{"compound": "LiCaGaN2", "space_group": "P2_1/c, No. 14", "experiment": "LiCaGaN2 (monoclinic): density 4.042 g/cm³ (173 K, calculated from X-ray cell)", "method": "r2SCAN+rVV10", "density [g/cm³]": 4.14, "cohesive energy [eV/atom]": 4.21}
{"compound": "Sc2IF5", "space_group": "Cmmm, No. 65", "method": "r²SCAN", "density [g/cm³]": 2.98, "energy above competing phases [meV/atom]": 20, "cohesive energy [eV/atom]": 5.48}
{"compound": "BaVO3", "space_group": "P1, No. 1", "method": "r2SCAN+U", "density [g/cm³]": 6.02, "energy above competing phases [meV/atom]": 63}
{"compound": "Mg3WN4", "space_group": "Pnma, No. 62", "method": "r²SCAN", "density [g/cm³]": 4.94, "energy above competing phases [meV/atom]": 24, "cohesive energy [eV/atom]": 5.08}
{"compound": "Ba2IrTaO6", "space_group": "Fm-3m, No. 225", "method": "r²SCAN", "density [g/cm³]": 9.24, "cohesive energy [eV/atom]": 6.29}
{"compound": "Mo2GeB2", "space_group": "Pmmn, No. 59", "method": "r²SCAN", "density [g/cm³]": 7.67, "cohesive energy [eV/atom]": 5.75, "states at Fermi level [per eV per atom]": 0.349}
{"compound": "HfAl2", "space_group": "P6_3/mmc, No. 194", "system": "NSP calculation", "method": "r²SCAN", "density [g/cm³]": 7.55, "cohesive energy [eV/atom]": 5.06, "states at Fermi level [per eV per atom]": 0.235}
{"compound": "Cu2Ti5O12", "space_group": "P2_1/c, No. 14", "method": "r2SCAN+U", "density [g/cm³]": 4.72, "energy above competing phases [meV/atom]": 49}
{"compound": "Ag24RuSb7O32", "space_group": "C2, No. 5", "method": "r²SCAN", "density [g/cm³]": 7.59, "energy above competing phases [meV/atom]": 7, "cohesive energy [eV/atom]": 3.62}
{"compound": "B-site ordered inverse spinel NFO", "space_group": "P4_122, No. 91", "experiment": "NiFe2O4 (trevorite, Fd-3m): density 5.37 g/cm³ (X-ray)", "method": "r2SCAN+U", "density [g/cm³]": 5.34, "energy above competing phases [meV/atom]": -32}
{"compound": "BAs3N", "space_group": "P1, No. 1", "method": "r²SCAN", "density [g/cm³]": 3.64, "energy above competing phases [meV/atom]": 32, "cohesive energy [eV/atom]": 4.44}
{"compound": "LiZn4AuSi4F30", "space_group": "P-1, No. 2", "method": "r2SCAN+rVV10", "density [g/cm³]": 4.41, "energy above competing phases [meV/atom]": 13, "cohesive energy [eV/atom]": 4.26}
{"compound": "Ni6SnSb", "space_group": "Pmmn", "method": "r²SCAN", "density [g/cm³]": 9.81, "energy above competing phases [meV/atom]": 22, "cohesive energy [eV/atom]": 4.32, "states at Fermi level [per eV per atom]": 0.57}
{"compound": "cobalt monoselenide", "space_group": "R3m, No. 160", "experiment": "CoSe (P63/mmc): cohesive energy 721 kJ/mol (heats of formation); CoSe (freboldite, P63/mmc): density 7.56 g/cm³ (X-ray density)", "method": "r²SCAN", "density [g/cm³]": 7.22, "energy above competing phases [meV/atom]": 135, "cohesive energy [eV/atom]": 3.79, "states at Fermi level [per eV per atom]": 0.73}
{"compound": "In4SnSe2S6", "space_group": "Cm, No. 8", "method": "r²SCAN", "density [g/cm³]": 4.89, "energy above competing phases [meV/atom]": 24, "cohesive energy [eV/atom]": 3.41}
{"compound": "Rb6Mg5Br2Cl14", "space_group": "I4mm, No. 107", "method": "r2SCAN+rVV10", "density [g/cm³]": 3.03, "energy above competing phases [meV/atom]": 23, "cohesive energy [eV/atom]": 3.53}